Calculations on thermal ALD of RuAl on Al-terminated RuAl(100) from Ru(acac)2(CO)2, then Al(C2H5)3 (doses: 10 Pa for 2 s then 100 Pa for 10 s, with 5 s purges, acac: acetylacetonate) with a mean-field microkinetic model on r²SCAN+rVV10//rev-vdW-DF2 (worse than guessing on published processes) (remark: this model missed its lab check; the model has no sink for the precursor's carbon, so any that stays limits growth; no growth of RuAl, with solid Al2O3 favoured; that may be false, as this functional puts deposition too far uphill) yield a net Al atom uptake per ALD cycle at 100 °C of 0.00 atoms/nm² and a net Ru atom uptake per ALD cycle at 100 °C of 0.00 atoms/nm².
With a mean-field microkinetic model on RPBE//rev-vdW-DF2 (worse than guessing on published processes), we obtain for thermal ALD of CuAl2 on Al-terminated θ-CuAl2(001) from Cu(dmap)2, then AlCl3, then H2 (doses: 10 Pa for 2 s then 100 Pa for 10 s then 100 Pa for 10 s, with 5 s purges, dmap: 1-dimethylamino-2-propoxide) (remark: this model missed its lab check; the precursor already loosens a ligand as it lands; the model has no sink for the precursor's carbon, so any that stays limits growth; saturation is unsure, as dense layers rebuild the surface; no growth of CuAl2, with solid Al2O3 favoured; that may be false, as this functional puts deposition too far uphill) a net Al atom uptake per ALD cycle at 200 °C of 0.00 atoms/nm² and a net Cu atom uptake per ALD cycle at 200 °C of 0.00 atoms/nm².
Calculations on thermal ALD of TiAl on Al-terminated γ-TiAl(110) from Ti(CH3CH(CH3)O)4, then Al(CH3)3 (doses: 10 Pa for 2 s then 100 Pa for 10 s, with 5 s purges) with a mean-field microkinetic model on r²SCAN+rVV10//rev-vdW-DF2 (worse than guessing on published processes) (remark: this model missed its lab check; the model has no sink for the precursor's carbon, so any that stays limits growth; saturation is unsure, as dense layers rebuild the surface; the slab's lower magnetic state isn't used; the cycles deposit an excess of the co-reactant's metal, with solid C favoured; the co-reactant alone keeps depositing its own metal) yield a net Al atom uptake per ALD cycle at 400 °C of 9.3 atoms/nm² and a net Ti atom uptake per ALD cycle at 400 °C of 0.00 atoms/nm².
Calculations on thermal ALD of Al3Sc on Al/Sc-terminated Al3Sc(111) from ScCl3, then AlI3, then H2 (doses: 10 Pa for 2 s then 100 Pa for 10 s then 100 Pa for 10 s, with 5 s purges) with a mean-field microkinetic model on rev-vdW-DF2 (worse than guessing on published processes) (remark: this model missed its lab check; etching; that may be false, as this functional puts deposition too far uphill; the outcome rests on a by-product's vapour pressure, which is very unsure; growth may be false, as a reactant would probably just condense) yield a net Al atom uptake per ALD cycle at 300 °C of -3.2 atoms/nm² and a net Sc atom uptake per ALD cycle at 300 °C of -1.1 atoms/nm².
With a mean-field microkinetic model on r²SCAN+rVV10//rev-vdW-DF2 (worse than guessing on published processes), we obtain for thermal ALD of Al3Ti on Al-terminated Al3Ti(110) from Ti(CH3)Cl3, then Al(CH3)3 (doses: 10 Pa for 2 s then 100 Pa for 10 s, with 5 s purges) (remark: this model missed its lab check; the model has no sink for the precursor's carbon, so any that stays limits growth; saturation is unsure, as dense layers rebuild the surface; no growth of Al3Ti, with solid C favoured; that may be false, as this functional puts deposition too far uphill; the co-reactant alone keeps depositing its own metal) a net Al atom uptake per ALD cycle at 300 °C of 0.66 atoms/nm² and a net Ti atom uptake per ALD cycle at 300 °C of 0.00 atoms/nm².
With a mean-field microkinetic model on r²SCAN+rVV10//rev-vdW-DF2 (worse than guessing on published processes), we obtain for three-step thermal ALD of CoAl on the Al/Co-terminated (110) surface of CoAl with Co(acac)3, AlCl₃ and H₂ pulsed in that order (doses: 10 Pa for 2 s then 100 Pa for 10 s then 100 Pa for 10 s, with 5 s purges, acac: acetylacetonate) (remark: this model missed its lab check; the model has no sink for the precursor's carbon, so any that stays limits growth; the slab's lower magnetic state isn't used; no growth of CoAl, with solid Al2O3 favoured; that may be false, as this functional puts deposition too far uphill) a net Al atom uptake per ALD cycle at 100 °C of 0.00 atoms/nm², a net Co atom uptake per ALD cycle at 100 °C of 0.00 atoms/nm², a net Al atom uptake per ALD cycle at 200 °C of 0.00 atoms/nm², a net Co atom uptake per ALD cycle at 200 °C of 0.00 atoms/nm², a net Al atom uptake per ALD cycle at 300 °C of 0.00 atoms/nm² and a net Co atom uptake per ALD cycle at 300 °C of 0.00 atoms/nm².
Calculations on thermal atomic layer deposition of RhAl from Rh(CH₂CHCH₂)₃, followed by Al(CH₃)₃ and then H₂, on the mixed Al/Rh-terminated RhAl(110) surface (doses: 10 Pa for 2 s then 100 Pa for 10 s then 100 Pa for 10 s, with 5 s purges) with a mean-field microkinetic model on RPBE//rev-vdW-DF2 (worse than guessing on published processes) (remark: this model missed its lab check; the model has no sink for the precursor's carbon, so any that stays limits growth; no growth of RhAl, with solid C favoured; that may be false, as this functional puts deposition too far uphill; not yet steady) yield a net Al atom uptake per ALD cycle at 300 °C of 0.12 atoms/nm² and a net Rh atom uptake per ALD cycle at 300 °C of 0.00 atoms/nm².
With a mean-field microkinetic model on RPBE//rev-vdW-DF2 (worse than guessing on published processes), we obtain for thermal ALD of NiAl on Al/Ni-terminated NiAl(110) from Ni(EtCp)2, then AlH(CH3)2 (doses: 10 Pa for 2 s then 100 Pa for 10 s, with 5 s purges) (remark: this model missed its lab check; growth from the precursor alone may be false; the model has no sink for the precursor's carbon, so any that stays limits growth; saturation is unsure, as dense layers rebuild the surface; no growth of NiAl, with solid C favoured; that may be false, as this functional puts deposition too far uphill; not yet steady) a net Al atom uptake per ALD cycle at 300 °C of 0.022 atoms/nm² and a net Ni atom uptake per ALD cycle at 300 °C of 0.00 atoms/nm².
Calculations on thermal ALD of Al3Ta on Al-terminated Al3Ta(110) from TaCp(CO)4, then Al(CH3CH(CH2)CH3)3 (doses: 10 Pa for 2 s then 100 Pa for 10 s, with 5 s purges) with a mean-field microkinetic model on r²SCAN+rVV10//rev-vdW-DF2 (worse than guessing on published processes) (remark: this model missed its lab check; the model has no sink for the precursor's carbon, so any that stays limits growth; saturation is unsure, as dense layers rebuild the surface; no growth of Al3Ta, with solid C favoured; that may be false, as this functional puts deposition too far uphill; the co-reactant alone keeps depositing its own metal; not yet steady) yield a net Al atom uptake per ALD cycle at 100 °C of 0.00 atoms/nm² and a net Ta atom uptake per ALD cycle at 100 °C of 0.00 atoms/nm².
With a mean-field microkinetic model on optB88-vdW//rev-vdW-DF2 (worse than guessing on published processes), we obtain for three-step thermal ALD of IrAl on the Al/Ir-terminated (110) surface of IrAl with IrH(PF₃)₄, Al(N(CH₃)₂)3 and H₂ dosed in that order (doses: 10 Pa for 2 s then 100 Pa for 10 s then 100 Pa for 10 s, with 5 s purges) (remark: this model missed its lab check; growth from the precursor alone may be false; no growth of IrAl, with solid AlP favoured; that may be false, as this functional puts deposition too far uphill; not yet steady) a net Al atom uptake per ALD cycle at 300 °C of 0.032 atoms/nm² and a net Ir atom uptake per ALD cycle at 300 °C of 0.00 atoms/nm².